DFT results

| Compound | Case | Functional | Remark | Result |
|---|---|---|---|---|
| *CHCO → *CHC + *O on Ru(0001) predosed with oxygen to 11.8 atoms nm⁻² | slab cell with a surface area of 1.02 nm² | r2SCAN+rVV10//rev-vdW-DF2 | not checked against measurements; an adsorbed state may be short-lived | reaction energy with each species adsorbed separately 0.57 eV |
| the aqueous equilibrium [Pd(OH)3(H2O)]⁻ ⇌ [Pd(OH)4]²⁻ + H⁺ | - | ωB97M-V/SMD//B3LYP-D4 with no outer waters and a literature proton hydration energy | this method missed its lab check; the method's mean absolute error on like measurements is 4.1 log units | acid dissociation constant (pKa) at 25 °C 12.6; ΔrG⦵(25 °C) 71.8 kJ/mol |